Calculated properties

1. amorphous phase of GeO2, reaction Ge-O + CH3OH → Ge-OCH3 + H-O of one molecule with one Ge-O bond, at one 1.74 Å bond picked as typical, with the attacked Ge bonded to 4 O, and the leaving O to 2 Ge at an angle of 126° to the bond: r2SCAN+rVV10 (remark: a learned potential made the glass; other bonds change too) ZPVE contribution to the reactant-complex energy (w.r.t. the infinitely separated molecule and glass) 0.10 eV
2. BPSG dielectric containing three boron and two phosphorus atoms per 14 silicon atoms (represented by Si28B6P4O75), reaction P-O + HCl → P-Cl + H-O of one molecule with one P-O bond, at one 1.57 Å bond picked as typical, with the attacked P bonded to 4 O, and the leaving O to 1 P and 1 Si at an angle of 123° to the bond: r2SCAN+rVV10 (remark: the glass is a bond-switching model) ZPVE contribution to the reactant-complex energy (w.r.t. the infinitely separated molecule and glass) 0.05 eV, change in zero-point energy from the isolated gas molecule and empty glass to the transition state 0.05 eV, ZPE correction to ΔE_rxn (relative to the separated gas molecule and glass) 0.13 eV
3. amorphous phase of Hf2Si2O5N2, reaction Hf-O + H2 → Hf-H + H-O of one molecule with one Hf-O bond, at one 2.17 Å bond picked as typical, with the attacked Hf bonded to 6 O and 1 N, and the leaving O to 1 Si and 2 Hf at angles of 98° and 121° to the bond: r2SCAN+rVV10 (remark: a learned potential made the glass) ZPVE contribution to the reactant-complex energy (w.r.t. the infinitely separated molecule and glass) 0.19 eV
4. H-containing amorphous SiOCN (11 at.% H, simulated as Si40O40N18C10H14), reaction Si-N + CH3OH → Si-OCH3 + H-N of one molecule with one Si-N bond, at one 1.75 Å bond picked for a low product, with the attacked Si bonded to 2 O and 2 N, and the leaving N to 3 Si at angles of 125° and 126° to the bond: r2SCAN+rVV10 (remark: the glass is a bond-switching model) ZPVE contribution to the reactant-complex energy (w.r.t. the infinitely separated molecule and glass) 0.05 eV, change in zero-point energy from the isolated gas molecule and empty glass to the transition state -0.06 eV, ZPE correction to ΔE_rxn (relative to the separated gas molecule and glass) 0.08 eV
5. amorphous phase of GeS2, reaction S-S + CH3OH → S-OCH3 + H-S of one molecule with one S-S bond, at one 2.06 Å bond picked for a low transition state, with the attacked S bonded to 1 S and 1 Ge, and the leaving S to 1 S and 1 Ge at an angle of 100° to the bond: r2SCAN+rVV10 (remark: a learned potential made the glass) ZPVE contribution to the reactant-complex energy (w.r.t. the infinitely separated molecule and glass) 0.03 eV
6. amorphous phase of InGaZnO4, reaction Ga-O + NH3 → Ga-NH2 + H-O of one molecule with one Ga-O bond, at one 1.91 Å bond picked for a low transition state, with the attacked Ga bonded to 5 O, and the leaving O to 2 Ga and 1 In at angles of 104° and 105° to the bond: r2SCAN+rVV10 (remark: a learned potential made the glass; other bonds change too) ZPVE contribution to the reactant-complex energy (w.r.t. the infinitely separated molecule and glass) 0.15 eV, ZPE correction to ΔE_rxn (relative to the separated gas molecule and glass) 0.11 eV
7. amorphous phase of SrTiO3, reaction Ti-O + H2 → Ti-H + H-O of one molecule with one Ti-O bond, at one 1.98 Å bond picked for a low transition state, with the attacked Ti bonded to 5 O, and the leaving O to 3 Ti and 1 Sr at angles of 96°, 107° and 156° to the bond: r2SCAN+rVV10 (remark: a learned potential made the glass; other bonds change too) ZPVE contribution to the reactant-complex energy (w.r.t. the infinitely separated molecule and glass) 0.19 eV
8. amorphous SiO2 with one OH group to six Si (modelled as Si36O75H6), reaction Si-OH + H2S → Si-SH + H2O of one molecule with one Si-OH bond, at one 1.62 Å bond picked as typical, with the attacked Si bonded to 4 O, and the leaving O to 1 H and 1 Si at an angle of 114° to the bond: r2SCAN+rVV10 (remark: the glass is a bond-switching model) ZPVE contribution to the reactant-complex energy (w.r.t. the infinitely separated molecule and glass) 0.08 eV, ZPE of products minus ZPE of reactants (free gas and empty glass as reactants, by-product removed to the gas phase) 0.03 eV
9. amorphous phase of WO3, reaction W-O + H2 → W-H + H-O of one molecule with one W-O bond, at one 1.7 Å bond picked for a low product, with the attacked W bonded to 4 O, and the leaving O to 1 W: r2SCAN+rVV10 (remark: a learned potential made the glass; its cells are open ones, with large voids) ZPVE contribution to the reactant-complex energy (w.r.t. the infinitely separated molecule and glass) 0.08 eV
10. amorphous phase of As2Se3, reaction Se-Se + HCl → Se-Cl + H-Se of one molecule with one Se-Se bond, at one 2.33 Å bond picked as typical, with the attacked Se bonded to 1 Se and 1 As, and the leaving Se to 1 Se and 1 As at an angle of 108° to the bond: r2SCAN+rVV10 (remark: a learned potential made the glass) ZPVE contribution to the reactant-complex energy (w.r.t. the infinitely separated molecule and glass) 0.04 eV
11. borosilicate glass with a 4:15 molar ratio of boron to silicon (model composition Si30B8O72), reaction Si-O + HCl → Si-Cl + H-O of one molecule with one Si-O bond, at one 1.62 Å bond picked for a low transition state, with the attacked Si bonded to 4 O, and the leaving O to 2 Si at an angle of 127° to the bond: r2SCAN+rVV10 (remark: the glass is a bond-switching model) ZPVE contribution to the reactant-complex energy (w.r.t. the infinitely separated molecule and glass) 0.04 eV, ZPE correction to ΔE_rxn (relative to the separated gas molecule and glass) 0.14 eV
12. amorphous phase of GeSe2, reaction Se-Se + H2S → Se-SH + H-Se of one molecule with one Se-Se bond, at one 2.36 Å bond picked as typical, with the attacked Se bonded to 1 Ge and 1 Se, and the leaving Se to 1 Se and 1 Ge at an angle of 101° to the bond: r2SCAN+rVV10 (remark: a learned potential made the glass) ZPVE contribution to the reactant-complex energy (w.r.t. the infinitely separated molecule and glass) 0.06 eV, ZPE correction to ΔE_rxn (relative to the separated gas molecule and glass) 0.05 eV
13. P2O5-SiO2 glass with an atomic ratio Si:P of 8:1 (model composition Si32P4O74), reaction Si-O + CH3OH → Si-OCH3 + H-O of one molecule with one Si-O bond, at one 1.63 Å bond picked for a low transition state, with the attacked Si bonded to 4 O, and the leaving O to 1 P and 1 Si at an angle of 155° to the bond: r2SCAN+rVV10 (remark: the glass is a bond-switching model) ZPVE contribution to the reactant-complex energy (w.r.t. the infinitely separated molecule and glass) 0.12 eV, ZPE correction to ΔE_rxn (relative to the separated gas molecule and glass) 0.08 eV
14. organosilicate glass (SiCOH) with 25% of its bridges as Si-CH2-Si (Si32C16O48H32 model), reaction Si-O + H2S → Si-SH + H-O of one molecule with one Si-O bond, at one 1.63 Å bond picked as typical, with the attacked Si bonded to 4 O, and the leaving O to 2 Si at an angle of 144° to the bond: r2SCAN+rVV10 (remark: the glass is a bond-switching model) ZPVE contribution to the reactant-complex energy (w.r.t. the infinitely separated molecule and glass) 0.03 eV, change in zero-point energy from the isolated gas molecule and empty glass to the transition state 0.12 eV, ZPE correction to ΔE_rxn (relative to the separated gas molecule and glass) 0.13 eV